Computed values

## wurtzite GaN, pair made of a substitutional Sc impurity at the Ga site and a Ga monovacancy, total magnetic moment 1 μB for q = -2 and 0 μB for q = -3
DD-r2SCAN results
trap level Et − Ev (-3/-2): 2.46 eV
trap depth Ec − Et (-3/-2): 1.23 eV

## zincblende Si0.5Ge0.5 [F-43m], Fe interstitial, an ordered alloy, charge +1, spin 3/2, about C3v symmetry, nucleus: Si with 4 Ge at 2.40 Å, 4.65 Å from the atom with the most spin, mean of 3 alike
HSE06 results
remark: the isotropic part lacks core polarization
smallest-magnitude principal value of the ²⁹Si hyperfine tensor: -2.70 MHz
²⁹Si principal hyperfine coupling constant (intermediate in magnitude): -2.78 MHz
largest-magnitude principal component of A(²⁹Si): -3.92 MHz

## amorphous Si2N2O surface terminated with 1.7 NH2, 3.4 OH and 3.4 NH groups per nm², reaction N-H* + PH2(tBu) → N-PH(tBu)* + H2 (PH2(tBu) = (tert-butyl)phosphine), 1.18 nm² supercell, gas pressure 10 Pa
transition-state theory on rev-vdW-DF2//r2SCAN+rVV10 results
remark: this method missed its lab check on sticking probabilities; its edge-sharing tetrahedra may be unusually reactive; one patch of a glass that a learned potential made; the slab has a lower form; with estimated vibrations
log10 of the site-normalized net reaction rate in s⁻¹ at 150 °C, with competing channels neglected: -21.2
log10 of the site-normalized net reaction rate in s⁻¹ at 250 °C, with competing channels neglected: -17.2
log10 of the site-normalized net reaction rate in s⁻¹ at 350 °C, with competing channels neglected: -14.5
log10 of the site-normalized net reaction rate in s⁻¹ at 450 °C, with competing channels neglected: -12.6

## polar orthorhombic (Pca21) HfO2 with Ti on 9.38% of the cation sites, stress-free, one quasi-random Hf29Ti3O64 cell, uniform polarization reversal through the tetragonal structure
r2SCAN results
remark: not checked against measurements; the tetragonal structure is distorted
polarisation switching barrier: 62.7 meV per formula unit
E_reversed − E_initial (dopants fixed in place): 3.9 meV per formula unit
c-axis spontaneous polarization, half the polarization change on switching: 49.4 μC/cm2